Computed values

With rVV10, we obtain for SnH3BrClF (Pnma) a harmonic mean of the directional hole effective masses of 3.040 m_e, a Voigt–Reuss–Hill shear modulus of 3.13 GPa, an isotropic Young's modulus in the Voigt–Reuss–Hill (VRH) scheme of 7.95 GPa and an isotropic Poisson ratio (VRH) of 0.270.

Calculations on NbCuCo (P63/mmc) with AM05 yield an average DOS within approximately ±0.2 eV of the Fermi level of 0.710 states/eV per atom.

With PBEsol, we obtain for Nb6MgPd3 (Amm2) a K0 of 170 GPa.

With MACE-MPA-0 (machine-learned potential), we obtain for Be3Mg3SeTe5 (P3m1) an atomic volume of 27.3 Å³/atom.

Calculations on In2CN2O2 (P63/mmc) with BLYP yield a computed electronic band gap of 1.98 eV.

With r2SCAN, we obtain for Ni3AgSn2Sb (Cm) (external pressure of 8 GPa) an a-axis lattice constant of 11.80 angstrom, a unit-cell parameter b of 4.055 angstrom, a cell parameter along the c axis of 4.964 angstrom, a calculated density of 9.411 g/cm^3, an avg. NN distance rNN of 2.494 angstrom and a shortest bond length from Ni to its first coordination sphere of 2.449 angstrom.

Calculations on IrPt2PdSi4 (Pm) with PET-OMAD-S (machine-learned potential) yield a lowest zone-centre optic mode frequency (negative when imaginary) of 53.32 cm^-1.

With PBEsol+DMFT, we obtain for 2H-SrNiO3 a maximum long-time d-shell magnetic moment in the paramagnetic phase of 0.056 μ_B and a maximum instantaneous local moment of a d shell of 1.175 μ_B.

Calculations on C7H16F3NO3S (P-1) (external pressure of 1 GPa) with HSE06+D3 (remark: doubtful) yield a harmonic mean of the directional hole effective masses of 8.569 m_e.

Calculations on Nb2WMo4 (Fmm2) (at 2 GPa) with r2SCAN yield an a-axis lattice constant of 3.182 angstrom, a unit-cell parameter b of 4.511 angstrom, a cell parameter along the c axis of 31.52 angstrom, a calculated density of 11.06 g/cm^3, an avg. NN distance rNN of 2.731 angstrom and a shortest bond length from W to its first coordination sphere of 2.715 angstrom.

Calculations on Pb5Sn2Te7 (Immm) with GFN1-xTB (tight binding) yield a K0 of 99 GPa.

With HSE06+D3, we obtain for C8O4Te2 (Pnnm) a computed min. direct gap of 1.645 eV.

With HSE06, we obtain for MgPd5Al4 (P4/mmm) (remark: doubtful: it includes the strain energy of another functional's geometry) an enthalpy of formation of -1.03 eV/atom.

Calculations on LaIrAs (I41md) (ε = -4.5% along [100], all other strain components zero) with r2SCAN (remark: doubtful: the average over energy may be far from the value at the Fermi level itself, and can even change the other way) yield an average DOS within approximately ±0.2 eV of the Fermi level of 0.517 states/eV per atom.

With mBEEF, we obtain for Mg2LaAs2 (P-3m1) (+3% biaxial strain parallel to (0001)) an average DOS within approximately ±0.2 eV of the Fermi level of 0.445 states/eV per atom and a direction-averaged in-plane stress σip (positive for tension) of 3.226 GPa.

Calculations on C5H7F2N5 (Pnma) with LDA yield a harmonic mean of the directional hole effective masses of 2.901 m_e.

With LDA, we obtain for RhNiZnGa (F-43m) an average DOS within approximately ±0.2 eV of the Fermi level of 0.492 states/eV per atom and a mean magnitude of the group velocity on the Fermi surface of 4.686 10⁵ m/s.

With rVV10, we obtain for Pb7SiC4 (P3m1) an average DOS within approximately ±0.4 eV of the Fermi level of 0.354 states/eV per atom.

Calculations on Mn4NbPtC2 (Immm) with MACE-MPA-0 (machine-learned potential) (remark: without LO-TO splitting) yield a highest-frequency Γ mode without LO–TO splitting of 495 cm^-1.

With r2SCAN+D3(BJ), we obtain for C12H16HgN2S8 (C2/m) (remark: doubtful) a harmonic mean of the directional hole effective masses of 2.470 m_e.

Calculations on SrPd2CdAl (I-4m2) (keeping the SrPd2GaAl lattice) with r2SCAN yield a K0 of 103 GPa.

Calculations on AgZnGaS3 (Cm) (-2% biaxial strain parallel to (001)) with r2SCAN yield a harmonic mean of the directional hole effective masses of 1.036 m_e, a strain energy of 5.416 meV per atom and a direction-averaged in-plane stress σip (positive for tension) of -2.045 GPa.

With r2SCAN+D4, we obtain for SrO2 (Pa-3) a conduction-band effective mass of 1.81 m_e.

With HSE06+D3(BJ), we obtain for C2N2O3 (Pnma) a computed min. direct gap of 5.001 eV.